HSE06 on r2SCAN+rVV10 geometries run on heterostructure of GaSe-type monolayer AlTe on polar monolayer α-In₂Se₃, 1×1 on 1×1 cells, the polar layer strained to fit, the polar layer's dipole towards GaSe-type AlTe, which lies on its fourfold side (remark: not checked against measurements) finished: computed electronic band gap = 1.64 eV
HSE06 on r2SCAN+rVV10 geometries run on lanthanum-doped HfO₂ in the polar Pca2_1 phase, La on 6.25% of cation sites with compensating V_O on 1.56% of O sites, (111) film at +1% biaxial strain, one quasi-random Hf30La2O63 cell (remark: not checked against measurements) finished: computed electronic band gap (counting any defect levels) = 5.07 eV
r2SCAN run on antipolar orthorhombic (Pbca) HfO2 with Al on 6.25% of the cation sites and compensating vacancies on 1.56% of the O sites, clamped to the polar phase's (001) plane at +1% biaxial strain, in its own lowest orientation, one quasi-random Hf30Al2O63 cell (remark: not checked against measurements) finished: computed electronic band gap (counting any defect levels) = 4.34 eV
r2SCAN+rVV10 run on antipolar orthorhombic (Pbca) ZrO2 with La on 3.12% of the cation sites and Nb on 3.12% of the cation sites, stress-free, one quasi-random Zr30LaNbO64 cell (remark: not checked against measurements) finished: computed electronic band gap (counting any defect levels) = 3.57 eV
HSE06 on r2SCAN+rVV10 geometries run on Er-substituted AlN in the zinc blende structure, with an Er cation site fraction of 50%, stress-free, one quasi-random Al24Er24N48 cell (remark: this method missed its lab check; 4f levels left out) finished: computed electronic band gap (counting any defect levels) = 3.43 eV
HSE06 on r2SCAN+rVV10 geometries run on Pca2_1 HfO₂:(La,Ce) with 6.25% La and 3.12% Ce on the cation sublattice and 1.56% charge-compensating V_O on the O sublattice, stress-free, one quasi-random Hf29La2CeO63 cell, lowest unconstrained path found for polarization reversal in 32 formula units (remark: the saddle is unconfirmed) finished: computed electronic band gap (at the transition state) = 3.95 eV
LDA run on Gd-substituted AlN in the zinc blende structure, with a Gd cation site fraction of 16.7%, stress-free, one quasi-random Al40Gd8N48 cell (remark: the same calculation in HSE06 missed its lab check; 4f levels left out) finished: computed electronic band gap (counting any defect levels) = 2.80 eV
HSE06 on r2SCAN+rVV10 geometries run on zinc-blende-type Al₀.₆₇Sc₀.₃₃N alloyed with Ti, with cation-site fractions of 12.5% Ti and 4.17% compensating vacancies, stress-free, one quasi-random Al24Sc16Ti6N48 cell (remark: this method missed its lab check) finished: computed electronic band gap (counting any defect levels) = 2.34 eV
HSE06 run on wurtzite-type Al₀.₆₇Sc₀.₃₃N with lanthanum substituted on 16.7% of the cation sites, stress-free, one quasi-random Al24Sc16La8N48 cell (remark: this method missed its lab check) finished: computed electronic band gap (counting any defect levels) = 3.26 eV
HSE06 on r2SCAN+rVV10 geometries run on polar orthorhombic (Pca21) Hf0.5Zr0.5O2 with La on 6.25% of the cation sites and compensating vacancies on 1.56% of the O sites, (111) film at -3% biaxial strain, one quasi-random Hf15Zr15La2O63 cell (remark: not checked against measurements) finished: computed electronic band gap (counting any defect levels) = 5.24 eV
HSE06 on r2SCAN+rVV10 geometries run on erbium-doped Hf₀.₅Zr₀.₅O₂ in the polar Pca2_1 phase, Er on 6.25% of cation sites with compensating V_O on 1.56% of O sites, (111) film at -2% biaxial strain, one quasi-random Hf15Zr15Er2O63 cell (remark: not checked against measurements; 4f levels left out) finished: computed electronic band gap (counting any defect levels) = 4.87 eV
r2SCAN+rVV10 run on the 180° domain wall on (110) in tetragonal KNbO3, at -1% biaxial strain across the polar axis (remark: not checked against measurements) finished: computed electronic band gap (of a single domain, on the supercell's k-mesh) = 2.09 eV, computed electronic band gap (with the walls, on the supercell's k-mesh) = 2.08 eV, VBM position relative to the single-domain VBM = 0.00 eV, CBM shift with respect to the single domain = -0.01 eV
DD-PBE0 on r2SCAN+rVV10 geometries run on perovskite phase of SrZrO₃, (001) film at -1% biaxial strain, space group P21/m (remark: not checked against measurements) finished: computed electronic band gap = 5.81 eV
PBEsol run on zinc blende ZnO co-doped with 25% Na and 25% Ga on the cation sites, stress-free, one quasi-random Zn24Na12Ga12O48 cell (remark: the same calculation in HSE06 missed its lab check) finished: computed electronic band gap (counting any defect levels) = 0.19 eV
r2SCAN+rVV10 run on wurtzite ZnO, 180° domain wall, (314̄0) wall plane, an IDB* with a kink every 3½ cells, whose step moves those kinks, at -4% biaxial strain across the polar axis (remark: not checked against measurements; small changes of the gap are unreliable) finished: computed electronic band gap (of a single domain, on the supercell's k-mesh) = 1.15 eV, computed electronic band gap (with the walls, on the supercell's k-mesh) = 1.14 eV, VBM position relative to the single-domain VBM = 0.06 eV, CBM shift with respect to the single domain = 0.05 eV
HSE06 on r2SCAN+rVV10 geometries run on wurtzite-type ZnO with magnesium substituted on 66.7% of the cation sites, (0001) film at -1% biaxial strain, one quasi-random Mg32Zn16O48 cell (remark: this method missed its lab check) finished: computed electronic band gap (counting any defect levels) = 4.20 eV